| Compound | Symmetry | System | Method | Remark | Voronoi spin population of the atom [electrons] |
|---|---|---|---|---|---|
| monoclinic hafnium(IV) oxide | P21/c | F_O-Lu_Hf complex, charge +1, spin 1/2, on the O site with 3 Hf at a mean 2.08 Å, about C1 symmetry, nucleus: Hf with 7 O at 2.04 to 2.26 Å, 3.51 Å from the atom with the most spin | DD-PBE0 on HSE06 geometries | - | -0.003 |
| C-type yttrium sesquioxide | - | point defect Hf_Y, charge 0, spin 1/2, on the Y site with 6 O at a mean 2.28 Å, about C1 symmetry, nucleus: Y with 6 O at 2.23 to 2.43 Å, with the most spin | r2SCAN on HSE06 geometries | - | 0.163 |
| hafnon (hafnium(IV) silicate) | - | Ti_Hf-H_i complex, charge 0, spin 1/2, about C1 symmetry, nucleus: Si with 4 O at 1.60 to 1.69 Å, 3.86 Å from the atom with the most spin | r2SCAN on HSE06 geometries | - | 0.001 |
| 4H-carborundum | - | F dopant on a C site neighboring a vanadium dopant on a Si site, 4H polytype, charge +1, spin 3/2, on the hexagonal site of C and the quasi-cubic site of Si, about C1 symmetry, nucleus: Si with 4 C at 1.85 to 1.89 Å, 3.16 Å from the atom with the most spin | PBEsol on HSE06 geometries | this charge is never the stable one; a state with opposed spins is lower; the ground state is unsure | 0.018 |